Simulation summary

Q: What does DD-PBE0 give for interstitial H in amorphous In-Ga-Zn oxide (In:Ga:Zn = 2:1:3) (28 sampled sites that can trap electrons, Fermi level at the conduction band minimum) (remark: a learned potential made the glass)?
A: The fraction of sites with stable charge state +1 is 96 % and the fraction of sites with stable charge state -1 is 4 %.

Task: estimate the ωB97X-D3(BJ) result for gaseous nBu⁺ (singlet, rearranged, cation of: butyl radical).
Answer: shortest C-C distance 1.422 Å and d_min(C–H) 1.098 Å

Q: What does HSE06 on r²SCAN geometries give for a Ga atom (bonded to 4 O; 3.69 Å from the defect) at an O vacancy (charge +2; the missing O was bonded to 1 In and 2 Ga; nearest metals In at 2.2 Å, Ga at 2.2 Å, Ga at 2.3 Å, In at 3.4 Å and Zn at 3.4 Å) in amorphous In-Ga-Zn oxide (In:Ga:Zn = 2:3:1) (remark: such values missed their lab check; a learned potential made the glass)?
A: The C_Q (e²qQ/h) of ⁷¹Ga is -28.1 MHz.

Q: What does HSE06 on r²SCAN+rVV10 geometries give for Sc-substituted AlN in the layered hexagonal phase, kept flat, with Sc at 33.3% cation-site occupancy (ε_xx = ε_yy = -2% referred to the wurtzite phase's (0001) plane, one SQS realization, Al32Sc16N48) (remark: not checked against measurements)?
A: The film energy relative to the wurtzite-type film is 375.0 meV per formula unit.

Task: estimate the r²SCAN result for a near-interface O vacancy in Al2O3/4H-SiC(0001) (interface 1, 4H-SiC (0001) (Si face)/amorphous Al2O3, d = 3.4 Å into the Al2O3, site bonded to 3 Al atoms) (remark: one site in one model; a metastable level in HSE06; includes a wider rearrangement of the stack; not converged with the cell's size; a lower structure may be missing; the same calculation in HSE06 missed its lab check).
Answer: trap energy E_T − E_V for the +2/+1 transition, with E_V of 4H-SiC 2.56 eV

Q: What does RPBE give for an isolated Ti adatom on Cu(111) under 1.5% biaxial tensile strain (remark: not checked against measurements)?
A: The ΔE_hop, easy direction is 0.008 eV.

Q: What does r²SCAN give for a neutral vacancy in wolfram (Im-3m) (remark: not checked against measurements)?
A: The formation energy E_f is 3.61 eV.

Task: estimate the r²SCAN+rVV10 result for one Al atom on a free-standing 1H-MoS2 sheet with an O impurity on one S site of the upper surface (landing site for approach from below) (remark: this method missed its lab check).
Answer: z − z_mid, with z_mid the mid-plane of the sheet -3.32 Å